Task: estimate the DFT-PBEsol result for Sr3GeO5 (space group P-43m) (remark: doubtful).
Answer: mh* (harmonic average over directions) 1.390 m₀

Q: What does vdW-DF2 give for NaAlSiS4 (space group I-4) (remark: doubtful)?
A: The mh* (harmonic average over directions) is 1.931 m₀.

Task: estimate the DFT-PBEsol result for Sr2SnS3 (space group C2/m).
Answer: mh* (harmonic average over directions) 0.770 m₀ and total energy with respect to the Immm-ordered phase 11.19 meV per atom

Task: estimate the revTPSS result for Ca2InSbO6 (space group R3).
Answer: mh* (harmonic average over directions) 2.663 m₀

Task: estimate the MS2 result for PbHfSe3 (space group Pm-3m) (remark: doubtful: the gap is so narrow that the bands may be inverted).
Answer: mh* (harmonic average over directions) 0.621 m₀

Task: estimate the DFT-r2SCAN result for MgCdZn4Se6 (space group P3m1) (-1.5% uniaxial strain along [1-100]).
Answer: mh* (harmonic average over directions) 0.449 m₀, energy relative to the unstrained structure 1.177 meV per atom and σ (uniaxial, tension positive) -0.960 GPa

Task: estimate the DFT-PBEsol result for Zn3Ga2Se6 (space group R3).
Answer: mh* (harmonic average over directions) 0.698 m₀

Task: estimate the DFT-PBEsol result for α-quartz germanium oxide (space group P3121) (under uniaxial strain of -2% in the [0001] direction) (remark: doubtful).
Answer: mh* (harmonic average over directions) 4.228 m₀

Q: What does vdW-DF-C09 give for HP1-silicon(IV) sulfide (under uniaxial strain of -2.4% in the [001] direction)?
A: The mh* (harmonic average over directions) is 1.175 m₀, the energy relative to the unstrained structure is 1.980 meV per atom and the σ (uniaxial, tension positive) is -1.163 GPa.

Task: estimate the HLE17 result for Cs2HfBr5I (space group I4mm) (under biaxial strain of +1% in the (110) plane).
Answer: mh* (harmonic average over directions) 1.492 m₀

Task: estimate the DFT (LDA) result for CTe2 (carbon ditelluride) (space group Pnma).
Answer: mh* (harmonic average over directions) 0.596 m₀

Task: estimate the DFT-r2SCAN result for RbCN (space group R3m).
Answer: mh* (harmonic average over directions) 2.659 m₀

Task: estimate the DFT (LDA) result for Zr3Pt4P4 (space group I-42m).
Answer: mh* (harmonic average over directions) 0.276 m₀

Task: estimate the DFT-r2SCAN result for NaBrF6 (space group R-3m).
Answer: mh* (harmonic average over directions) 3.808 m₀

Task: estimate the DFT-r2SCAN result for Cu2SiSe3 (space group P21/c).
Answer: mh* (harmonic average over directions) 1.128 m₀

Task: estimate the DFT-PBEsol result for Ca3Sc4O9 (space group R3) (remark: doubtful).
Answer: mh* (harmonic average over directions) 1.269 m₀

Q: What does WC give for tetragonal SnTiO3 (space group P4mm)?
A: The mh* (harmonic average over directions) is 0.465 m₀.

Task: estimate the DFT-PBEsol result for AgHg2AlS4 (space group I-42m) (remark: doubtful).
Answer: mh* (harmonic average over directions) 1.106 m₀

Task: estimate the r²SCAN+D3(BJ) result for 1T-HfSe2 (space group P-3m1) (+3% uniaxial strain along [0001], other dimensions held).
Answer: mh* (harmonic average over directions) 0.276 m₀, energy relative to the unstrained structure 2.016 meV per atom and σ (uniaxial, tension positive) 0.867 GPa

Q: What does DFT-r2SCAN give for Al5PSb4 (space group R3m)?
A: The mh* (harmonic average over directions) is 0.229 m₀.

Q: What does LMBJ give for Na3TeF (space group Pm-3m)?
A: The mh* (harmonic average over directions) is 1.162 m₀.

Task: estimate the DFT-r2SCAN result for CsHI2 (space group I4/mcm) (under uniaxial strain of -0.5% in the [100] direction).
Answer: mh* (harmonic average over directions) 0.967 m₀, energy relative to the unstrained structure 0.035 meV per atom and σ (uniaxial, tension positive) -0.053 GPa

Q: What does DFT-PBEsol give for ordered Mg0.5Cd0.5S0.25Se0.5Te0.25 (space group Amm2)?
A: The mh* (harmonic average over directions) is 0.331 m₀.

Task: estimate the DFT-r2SCAN result for BaSrPb (space group P4/nmm).
Answer: mh* (harmonic average over directions) 0.198 m₀, shear modulus (VRH average) 12.81 GPa, Young's modulus (Voigt–Reuss–Hill average) 32.32 GPa, second-order elastic constant C11 43.25 GPa and second-order elastic constant C12 4.30 GPa

Task: estimate the DFT (LDA) result for CS14 (space group R-3m) (under biaxial strain of +1.5% in the (0001) plane).
Answer: mh* (harmonic average over directions) 3.075 m₀

Q: What does TASK give for 1T-hafnium disulphide?
A: The mh* (harmonic average over directions) is 0.925 m₀.

Q: What does HSE06+D3 give for CB4Cl6O (space group R3m) (+4.5% shear deformation between [11-20] and [0001]) (remark: doubtful)?
A: The mh* (harmonic average over directions) is 4.209 m₀.

Task: estimate the rVV10 result for C8H20AuF6N4P (space group C2/m) (under an applied pressure of 1 GPa) (remark: doubtful).
Answer: mh* (harmonic average over directions) 3.139 m₀

Q: What does r²SCAN+rVV10 give for C3H3BrN2O3 (space group P21/m) (under biaxial strain of +0.5% in the (001) plane) (remark: doubtful)?
A: The mh* (harmonic average over directions) is 2.716 m₀.

Q: What does DFT-r2SCAN give for CaPb4Se5 (space group I4/m)?
A: The mh* (harmonic average over directions) is 0.297 m₀ and the median ħω of optical transitions is 3.249 eV.

Q: What does DFT-r2SCAN give for ordered Cd0.875Mg0.125S0.75Se0.25 (space group P3m1)?
A: The mh* (harmonic average over directions) is 0.490 m₀.

Task: estimate the DFT-PBEsol result for Ca2LaCuSe4 (space group Cmmm) (remark: doubtful).
Answer: mh* (harmonic average over directions) 0.628 m₀